Computed values

LaZnSn (P63/mmc) / DFT-r2SCAN / near-Fermi-level density of states (DOS, window half-width ≈ 0.4 eV) 0.221 states/eV per atom
HfTaS2Se2 (P3m1, trigonal), neutral V(Se) (next to 3 Hf), 24 atoms/cell / mBEEF / near-Fermi-level density of states (DOS, window half-width ≈ 0.4 eV) 0.483 states/eV per atom